Computed values

At the PBE0-D3(BJ) level, gaseous Sn(SMe)4 shows a dipole moment of 0.01 D, a HOMO energy of -6.95 eV, a calculated HOMO-LUMO gap of 5.46 eV, a zero-point energy of 410.7 kJ/mol, a standard entropy at 298 K of 548 J/(mol K) and a harmonic wavenumber of the strongest infrared band of 369 cm-1.
According to PBE0-D3(BJ)/SMD//B3LYP-D4 with no outer waters, C₂H₃N₃ binding to [In(H₂O)₆]³⁺ in water (giving [In(C₂H₃N₃)(H₂O)₅]³⁺ + H₂O) (ligand, in any protonation state: 1,2,4-triazole) (remark: the same calculation in ωB97M-V/SMD missed its lab check; the method's mean absolute error on like measurements is 8.8 log units) has a log10 of the binding constant at 25 °C of 2.1.